Calculated properties

We ran r²SCAN on In3Mg2Sn4 in C2/m, no. 12 and found that its enthalpy of formation is 0.02 eV per atom.
When Ti2WSn in P4/mmm is calculated with r²SCAN, the enthalpy of formation is -0.25 eV per atom.